- dissociation step *Ir(CH2CHCH2)(CO)2 → *Ir(CH2CHCH2)(CO) + *CO on the (110) facet of IrAl terminated by both Al and Ir: harmonic transition-state theory on rev-vdW-DF2 (remark: this method missed its lab check on barriers) log10 of the forward rate constant in s⁻¹ (200 °C) 9.9, log10 of the forward rate constant in s⁻¹ (300 °C) 10.4, log10 of the forward rate constant in s⁻¹ (400 °C) 10.7, log10 of the backward rate constant in s⁻¹ (300 °C, per site at unit coverages) 5.4
- amorphous SiO2 after drying, with exposed, strained Si and a free OH coverage of 1.4 per nm², reaction HfCl4 → HfCl3* + Cl* at a full inhibitor layer of aniline (bound by aniline → C6H6N* + H*; 1.4 per nm²), supercell area of 1.45 nm²: ωB97M-V//r2SCAN+rVV10 (remark: not checked against measurements; one patch of a glass that a learned potential made; the slab has a lower form) reaction energy (from the separated reactants to the adsorbed products) -0.64 eV
- N-doped 4H-SiC (P6₃mc, 1.3×10²¹ cm⁻³, 2.78% of Si sites substituted), dopants: neutral and periodic, site: quasi-cubic, neighbors: 4 C, lattice: undoped r2SCAN, site symmetry: m, SOC: off: HSE06 on r2SCAN geometries (remark: not checked against measurements) computed band gap of the undoped host 3.137 eV
- gaseous B(NH3)⁺, singlet, cation of: ammineboron: ωB97X-D3(BJ) Hirshfeld charge on the B atom 0.35 e, Hirshfeld charge on the ammine ligand 0.65 e
- hydroxylated α-Al2O3 substrate, (0001) face, bridging OH site density 15.3 nm⁻², reaction O-AlMe2* + O3 → O-AlMe(CH2-OOOH)* (oxidant's insertion; following O-H* + AlMe3 → O-AlMe2* + CH4; the grafted Al is bonded to one O and one OH of the surface), surface supercell of 1.37 nm²: HSE06-D3(BJ)//r2SCAN+rVV10 (remark: not checked against measurements) reaction energy (from the separated reactants to the product, at the best site found) -2.53 eV
- Ru (P6_3/mmc), cleavage fracture along a (0001) sheet of H_i defects, Γ_H = 3.95 nm⁻² (1 per 4 primitive 2D cells), cell charge q = 0, cleaved between atomic planes spaced by 2.13 Å: r²SCAN rigid separation energy (at a rigid opening of 0.25 Å) 0.440 J/m², rigid separation energy (at a rigid opening of 0.45 Å) 1.114 J/m², rigid separation energy (at a rigid opening of 0.52 Å) 1.365 J/m², rigid separation energy (at a rigid opening of 0.65 Å) 1.830 J/m², rigid separation energy (at a rigid opening of 0.9 Å) 2.666 J/m², rigid separation energy (at a rigid opening of 1.4 Å) 3.914 J/m²
- gaseous BH3, name: borane: binary-encounter-Bethe (BEB) theory on Hartree-Fock orbitals with an ωB97M-V threshold (remark: not checked against measurements) electron-impact ionization rate coefficient (Maxwellian electrons, kT = 2 eV) 3.7e-17 m³/s, electron-impact ionization rate coefficient (Maxwellian electrons, kT = 3 eV) 4.5e-16 m³/s, electron-impact ionization rate coefficient (Maxwellian electrons, kT = 5 eV) 3.7e-15 m³/s, electron-impact ionization rate coefficient (Maxwellian electrons, kT = 10 eV) 2.2e-14 m³/s
- SrTiO3 (perovskite), (111) film at +3% biaxial strain, space group Cc, pseudocubic axes a ≤ b ≤ c, single domain at 0 K and fixed strain: DFT-LDA (remark: the same calculation in r2SCAN+rVV10 missed its lab check; the cell is polar, so this may be a frozen ferroelectric's response; omits the quantum motion that keeps real SrTiO3 non-polar) mean static permittivity 163, static permittivity normal to the film 99.3, static permittivity along a 94.4, static permittivity along b 212, static permittivity along c 183
- Si-I, migration of the K interstitial, path: the lowest for long-range travel, charge +1: r²SCAN (remark: this method missed its lab check) migration volume (positive if pressure raises the barrier) 1.8 Å³, slope of the migration barrier with tensile biaxial strain in the (001) plane -13 meV/%, slope of the migration barrier with tensile strain under uniaxial stress along [110] (minimum over orientations) -81 meV/%, slope of the migration barrier with tensile strain under uniaxial stress along [110] (maximum over orientations) 69 meV/%
- B in place of one Si atom 4.5 Å below the Si-terminated hexagonal MoSi2(10-11) surface: r2SCAN+rVV10 on rescaled rev-vdW-DF2 geometries (remark: the same calculation in rev-vdW-DF2 missed its lab check on pure metals) substitution energy (B taken from gaseous BH3 minus 3/2 H2, Si returned to solid Si) 0.50 eV
- the reaction cyclo[CCCHCHCH]* → CCHCHCHC* on Mo(110): optB88-vdW//rev-vdW-DF2 (remark: the same calculation in rev-vdW-DF2 missed its lab check) activation barrier from the adsorbed reactant 0.84 eV
- amorphous Ga-Zn oxide (Ga:Zn = 5:1), Zn atom (bonded to 4 O; 3.57 Å from the defect) at an O vacancy (charge +2; the missing O was bonded to 3 Ga; nearest metals Ga at 2.3 Å, Ga at 2.3 Å, Ga at 2.6 Å, Ga at 2.8 Å and Ga at 3.5 Å): r²SCAN (remark: not checked against measurements; a learned potential made the glass; without the cell's charged background, about 0.2 eV higher per unit of positive charge; with the core hole its sign may differ) initial-state Zn 1s binding-energy shift (relative to its element's mean in the defect-free film) 0.53 eV, initial-state Zn 1s binding-energy shift (relative to the same atom without the defect) 0.14 eV
- a-InGaZnO4 model prepared by cooling at 270 K/ps, Ga atom (bonded to 4 O and 1 H; to 5 O without the defect; 1.82 Å from the defect) at an O vacancy holding one H (charge +1; as H on metal; the missing O was bonded to 1 In, 1 Ga and 1 Zn; nearest metals Ga at 1.8 Å, Zn at 1.9 Å, In at 2.2 Å, Zn at 3.2 Å and Ga at 3.2 Å): HSE06 on r2SCAN geometries (remark: such values missed their lab check; a learned potential made the glass) quadrupole coupling C_Q of ⁷¹Ga -17.9 MHz
- Lu/Ta co-substituted Pca2₁ Hf0.5Zr0.5O2 (Lu on 3.12% of cation sites, Ta on 3.12% of cation sites), stress-free, one SQS (Hf15Zr15LuTaO64), homogeneous switching, polar layers become spacers and spacers become polar: DFT-LDA (remark: not checked against measurements; the band's highest image may be no saddle; another path to the same state is lower) switching barrier 138.7 meV per formula unit
- V + Au system (two neutral atoms in free space), lowest-energy electronic solution found, interaction potential in units of the bare nucleus–nucleus Coulomb energy: scalar-relativistic r2SCAN (remark: not checked against measurements) screening function (0.7 Å apart) 0.0195, screening function (0.8 Å apart) 0.0129, screening function (0.9 Å apart) 0.00868
- gaseous Se(iPr)⁺, triplet, cation of: isopropylselenium: ωB97M-V//ωB97X-D3(BJ) (remark: the singlet is spin-contaminated, so the true gap is probably about twice this) electronic energy of the singlet relative to the triplet 0.38 eV
- amorphous indium gallium oxide with an atomic In:Ga ratio of 1:1, Ga atom (neighbours O at 1.80, 1.86 and 1.89 Å; H at 1.63 Å; nearest metal Ga at 2.83 Å; 1.63 Å from the defect) at an O vacancy holding two H (charge 0; as two H on metals; the missing O was bonded to 1 In and 2 Ga; nearest metals Ga at 1.9 Å, Ga at 2.0 Å, In at 2.2 Å, In at 3.2 Å and Ga at 3.2 Å): LAK on r2SCAN geometries (remark: such values missed their lab check; a learned potential made the glass) quadrupole coupling C_Q of ⁷¹Ga -19.7 MHz, field-gradient asymmetry η 0.72
- Co(iPr-amd) adsorbed on Al/Co-terminated CoAl(110), iPr-amd: N,N'-diisopropylacetamidinate: rev-vdW-DF2 (remark: this method missed its lab check; the program warned about an electronic state) formation energy (against Co(s), CH4(g), NH3(g) and H2(g)) 6.08 eV
- reaction Ti(C6H6)2(g) + 2 Al(CH3)2Cl(g) + 39/2 H2(g) → TiAl(s) + Al(CH3)Cl2(g) + 15 CH4(g): ωB97M(2) with measured sublimation enthalpies and rev-vdW-DF2's formation energy of the solid (remark: the same calculation in ωB97M-V missed its lab check) reaction enthalpy at 298 K -13.97 eV
- a Ge dangling bond (backed by two Si and one Ge) near the interface of SiO2 on relaxed Si0.75Ge0.25(001), 0.9 Å into the Si0.75Ge0.25 from interface 1, total charge +1, reaction: Ge-H + H in a bond of the channel → bare Ge + H2: r²SCAN (remark: one path at one site in one model; the same calculation in HSE06 missed its lab check) energy of the initial state relative to the neutral dangling bond alone, H2 in the gas and a hole at the valence edge of Si0.75Ge0.25 -0.32 eV, energy of the transition state relative to the neutral dangling bond alone, H2 in the gas and a hole at the valence edge of Si0.75Ge0.25 0.67 eV, energy of the final state relative to the neutral dangling bond alone, H2 in the gas and a hole at the valence edge of Si0.75Ge0.25 0.41 eV
- Al7BN8 (Cm), La replacing B (La_B), ordered alloy: HSE (remark: this charge state isn't settled) distance from the La atom to its nearest neighbour, N (charge 0) 2.31 Å, displacement of the La atom from the lattice site (charge 0) 0.11 Å, distance from the La atom to its nearest neighbour, N (charge -2) 2.29 Å, displacement of the La atom from the lattice site (charge -2) 0.07 Å
- GeSi3 (P-4m2), N replacing Ge (N_Ge), ordered alloy, chemical potentials referenced to the elemental phases: rev-vdW-DF2 with HSE06 band edges (remark: not checked against measurements) formation energy with Fermi level in mid gap 1.11 eV, most stable charge with Fermi level in mid gap 1 e
- Cu (111), bare, bis(hexafluoroacetylacetonato)copper adsorbed, supercell area of 1.48 nm²: rev-vdW-DF2//r2SCAN+rVV10 (remark: this method missed its lab check on desorption; a lower, reacted state exists; the adsorbed molecule has a nearly broken bond) molecular adsorption energy (negative if bound) -1.36 eV
- gas-phase reaction Ga(Me-amd)3 + H2O → Ga(OH)(Me-amd)2 + HMe-amd, Me-amd: N,N'-dimethylacetamidinato: transition-state theory on ωB97M-V//PBE0-D3(BJ) (remark: not checked against measurements; the saddle lies below the separated products; the reactants first form a complex; the barrier from the reactants' complex may be much higher) log10 of the rate per molecule in s⁻¹ under 100 Pa of the co-reactant (200 °C) 4.9, log10 of the rate per molecule in s⁻¹ under 100 Pa of the co-reactant (300 °C) 4.1, log10 of the rate per molecule in s⁻¹ under 100 Pa of the co-reactant (400 °C) 3.5
- β-phase Si3N4(0001) covered by 6.0 OH and 6.0 NH per nm², reaction O-[C4H12NSi]* + HfCl4 → O-HfCl3* + [C4H12NSi]Cl at a full inhibitor layer of bis(dimethylamino)dimethylsilane (bound by SiMe2(NMe2)2 + H* → SiC4H12N* + C2H7N; 2.0 per nm²), cell footprint 1.50 nm², gas pressure set to 10 Pa: transition-state theory on optB88-vdW//r2SCAN+rVV10 (remark: not checked against measurements; the slab has a lower form; with estimated vibrations) log10 of the net rate per site in s⁻¹, ignoring competing reactions (150 °C) -19.5, log10 of the net rate per site in s⁻¹, ignoring competing reactions (250 °C) -16.0, log10 of the net rate per site in s⁻¹, ignoring competing reactions (350 °C) -13.6
- Mo on Se's site in free-standing monolayer 2H-WSe2: HSE (remark: a lower bound, as the guest's own compounds aren't counted; not checked against measurements) formation energy when neutral (W-rich, with Mo from bcc Mo) 4.10 eV, formation energy when neutral (Se-rich, with Mo from bcc Mo) 5.07 eV
- amorphous HfO2 between TiN(001) electrodes with 5.2 more O per nm², added O atom (bonded to 5 Ti at 2.08 to 2.20 Å; 2.3 Å into the electrode from the electrode's outer plane) at interstitial O (2.3 Å into the electrode from the electrode's outer plane) in a stack: LAK ΔSCF on r2SCAN geometries (remark: atoms' shifts narrowly missed their lab check; one small model of the interface; the stack has a lower, rebuilt form; includes a wider rearrangement of the stack) core-level O 1s binding energy (from the Fermi level, calibrated to one measured line) 530.90 eV
- amorphous In-Ga oxide (In:Ga = 1:2), Ga atom (neighbours O at 1.90, 1.91, 1.98, 2.00, 2.14 and 2.33 Å; nearest metal Ga at 2.99 Å), defect-free, quenched sample 2: r2SCAN ΔSCF (remark: not checked against measurements; a learned potential made the glass) core-level Ga 2p binding-energy shift (relative to its element's mean in the defect-free film) -0.12 eV
- the reaction CH* → C* + H* on Si-terminated IrSi(011) (axes b < a < c): harmonic transition-state theory on r2SCAN+rVV10//rev-vdW-DF2 (remark: the same calculation in rev-vdW-DF2 missed its lab check on barriers; the surface itself rearranges) log10 of the forward rate constant in s⁻¹ (200 °C) -0.8, log10 of the forward rate constant in s⁻¹ (300 °C) 1.7, log10 of the forward rate constant in s⁻¹ (400 °C) 3.4, log10 of the backward rate constant in s⁻¹ (300 °C, per site at unit coverages) 5.0
- aqueous SiH2(NH2)-NHSiH3 + HF2⁻ reaction (Si–N cleavage, cluster model of hydrogen-rich nitride or polysilazane), associative attack at 1 molar etchant, with 3 more water molecules included explicitly: ωB97M-V/SMD//B3LYP-D4 (remark: this method missed its lab check; no saddle was found, so a constrained structure stands in for it) electronic energy of the fourth transition state relative to the separated reactants (Si-N breaks) -60.7 kJ/mol
- bare MgO(100), etch step CHF3(g) → CHF2 (on 1 Mg and 1 O) + F (on 1 Mg) (CHF3 breaking its C-F bond), 1.41 nm² cell: r2SCAN+rVV10 (remark: not checked against measurements) adsorption energy before reaction (negative if bound) -0.39 eV, reaction energy (from the separated reactants to the product) -0.27 eV
- bare (-111) surface of monoclinic HfO2, C atom (bonded to 3 H and Si; one of 3 alike) of intact adsorbed SiMe3Cl, at a coverage of 0.76/nm²: PBEsol ΔSCF on r2SCAN+rVV10 geometries (remark: not checked against measurements; at best metastable, as a reacted form is lower) core-level C 1s binding-energy shift (relative to C bonded to 3 H and Si in gaseous SiMe3Cl) 0.03 eV